Computed values

Task: estimate the GGA-PBEsol result for CdZnPbGeO₆ (space group R3).
Answer: effective mass of electrons 0.14 m0

Task: estimate the PBE+U result for Ag₂MnCoO₃ (space group P2₁2₁2₁).
Answer: unit-cell edge length a 6.343 Å, unit cell dimension b 6.544 Å and cell parameter along the c axis 10.24 Å

Q: What does GGA-PBE give for YIn₂AlN₄ (space group I4/mmm) (remark: doubtful: the gap is so narrow that the bands may be crossed or inverted)?
A: The computed bandgap energy is 0.1 eV.

Q: What does GGA-PBEsol give for Sr₂TiHfO₆ (space group P4/mmm)?
A: The volumetric mass density is 6.446 g cm⁻³, the nearest-neighbor distance averaged over all atoms is 2.137 Å, the unit-cell edge length a is 5.644 Å, the cell parameter along the c axis is 4.024 Å and the average distance from the Hf site to its 6 nearest neighbors is 2.039 Å.